Calculated properties

When a C atom (bonded to 3 H and N; one of 10 alike) of intact adsorbed Ta(NMe2)5 on a-HfO₂ with OH coverage of 6.7 nm⁻² (adsorbed at a surface density of 0.84 × 10¹⁴ per cm²) is calculated with HSE06 ΔSCF on r2SCAN+rVV10 geometries (remark: its lab check passed, but had no case like this; one small patch, and a learned potential made the glass; a bond of the surface opens), the BE(C 1s) relative to E_vac of the surface prior to adsorption (single-line experimental calibration) is 290.08 eV.